DFT results

r2SCAN run on amorphous InGaZnO4 of low density (5.53 g/cm³), O atom (bonded to 1 In, 1 Ga and 1 Zn; 2.99 Å from the defect) at interstitial H (charge +1; as a hydroxyl; nearest metals In at 2.6 Å, Zn at 2.7 Å, In at 2.8 Å, Ga at 3.0 Å and In at 3.1 Å) (remark: not checked against measurements; a learned potential made the glass; without the cell's charged background, about 0.2 eV higher per unit of positive charge; with the core hole its sign may differ) finished: initial-state O 1s binding-energy shift (relative to its element's mean in the defect-free film) = 0.26 eV, initial-state O 1s binding-energy shift (relative to the same atom without the defect) = 0.06 eV
rev-vdW-DF2 run on the reaction WCl6* + Al* → WCl5* + AlCl* on W(110) (remark: this method puts whole depositions too far uphill) finished: reaction energy (each species adsorbed separately) = -3.81 eV
PBE0-D3(BJ) run on gaseous PtCl3 finished: dipole moment = 0.15 D, HOMO energy = -8.11 eV, calculated HOMO-LUMO gap = 2.56 eV, zero-point energy = 8.8 kJ/mol, standard entropy at 298 K = 353 J/(mol K), harmonic wavenumber of the strongest infrared band = 408 cm-1
HSE06//r2SCAN+rVV10 run on initially bare Si0.5Ge0.5(100), with buckled dimers (p(2×2)), after adsorbing 4.9 Br per nm², removal of one surface atom as GeBr4(g), 1.23 nm² cell (remark: not checked against measurements; an upper bound; one random arrangement of the alloy) finished: removal energy (at the easiest site found, with any ligands taken from the surface) = 5.89 eV
RPBE//r2SCAN+rVV10 run on fluorinated alpha-Al2O3(0001), 15.3 F/nm², ligand transfer F* + Al(CH3)3 → CH3* + AlF(CH3)2, which hands CH3 to a top Al atom (originally bonded to 3 O and 3 F), 1.37 nm² cell (remark: not checked against measurements) finished: adsorption energy before reaction (negative if bound) = 0.23 eV, reaction energy (from the separated reactants to the separated products, in the surface's lowest form found) = 0.97 eV
rev-vdW-DF2 run on SiClF3/RuSi(110) (CsCl-type, Ru/Si-terminated) (remark: this method missed its lab check on binding energies) finished: harmonic free energy of adsorption at 10 Pa (200 °C) = 0.89 eV, harmonic free energy of adsorption at 10 Pa (300 °C) = 1.12 eV, harmonic free energy of adsorption at 10 Pa (400 °C) = 1.34 eV
ωB97M-V with measured sublimation enthalpies and rev-vdW-DF2's formation energy of the solid run on net deposition reaction Mo(C6H6)2 (g) + 2 SiH2I2 (g) -> MoSi2 (s) + 2 C6H6 (g) + 4 HI (g) (remark: this method missed its lab check) finished: reaction enthalpy at 298 K = -1.34 eV
LAK on r2SCAN geometries run on amorphous multicomponent oxide with In, Ga and Zn cations in a mole ratio of 3:1:1, Ga atom (bonded to 4 O; to 5 O without the defect; 2.78 Å from the defect) at interstitial H (charge -1; as a hydroxyl; nearest metals Ga at 2.4 Å, Zn at 2.7 Å, Ga at 2.8 Å, Zn at 2.8 Å and Zn at 3.0 Å) (remark: such values missed their lab check; a learned potential made the glass; it may ionize in a larger cell; metals trap two of the electrons, and in HSE06 such forms are almost never as stable as charge +1; includes a lasting rearrangement of the glass) finished: quadrupole coupling C_Q of ⁷¹Ga = 22.8 MHz
CCSD(T)//ωB97X-D3(BJ) run on gas-phase dissociative electron attachment e⁻ + SiCl3(OMe) → SiCl2(OMe)⁻ + Cl (remark: not checked against measurements) finished: thermochemical threshold energy at 0 K = 2.27 eV
HSE06-D3(BJ)//r2SCAN+rVV10 run on H-capped silicon (100)-(2×1) surface, one H on each atom of the dimers, reaction Si-H* + Hf(MeCp)2Me2 → Si-Me* + HfH(MeCp)2Me (Hf(MeCp)2Me2 = dimethylbis(methylcyclopentadienyl)hafnium), 1.18 nm² cell (remark: r2SCAN+rVV10 missed its lab check on barriers; crowded by its periodic images) finished: activation barrier (from the adsorbed state) = 1.06 eV
HSE06 on r2SCAN geometries run on amorphous indium zinc oxide with an atomic In:Zn ratio of 2:1, In atom (neighbours O at 2.01, 2.10, 2.11 and 2.15 Å; nearest metal In at 3.33 Å; 2.13 Å from the defect) at an O vacancy (charge +2; the missing O was bonded to 3 In; nearest metals In at 2.1 Å, In at 2.6 Å, In at 3.4 Å, In at 3.5 Å and In at 3.5 Å) (remark: such values missed their lab check, which had only other elements; a learned potential made the glass) finished: quadrupole coupling C_Q of ¹¹⁵In = 367 MHz, field-gradient asymmetry η = 0.34
r2SCAN-D4//ωB97X-D3(BJ) run on gaseous Mn(OAc)2, name: bis(acetato)manganese (remark: not checked against measurements) finished: vertical ionization energy = 8.83 eV, adiabatic ionization energy = 7.41 eV
r2SCAN+rVV10 run on P42/nmc ZrO2 containing 3.12 cation% Sn and non-compensating O vacancies on 1.56% of the O sublattice, stress-free, one quasi-random Zr31SnO63 cell (remark: not checked against measurements) finished: Hill bulk modulus = 186 GPa, Hill shear modulus = 68 GPa
rev-vdW-DF2//r2SCAN+rVV10 run on H-covered Ni(111) at a coverage of 14.4 H atoms/nm², starting from the clean surface, 0.62 nm² cell (remark: its electronic state is in doubt; r2SCAN+rVV10 missed its lab check on level shifts) finished: work function = 5.33 eV, change in work function from the unmodified surface = -0.02 eV
PBE0-D3(BJ)//ωB97X-D3(BJ) run on the gas-phase dissociative electron attachment e⁻ + AlMe(hfac) → Al(hfac)⁻ + CH3, hfac: hexafluoroacetylacetonato (remark: not checked against measurements) finished: thermochemical threshold energy at 0 K = 0.73 eV
RPBE-D3//r2SCAN+rVV10 run on thiophene adsorbed on β-Si3N4(0001) with 6.0 NH2 and 6.0 NH per nm², coverage 0.67 per nm², intact (remark: not checked against measurements) finished: adsorption energy (negative if bound) = -0.42 eV